Calculated properties

SiTe (silicon monotelluride) in Cmc21, no. 36, (010) facet by r2SCAN+D4 → valence band maximum below the vacuum level 4.7 eV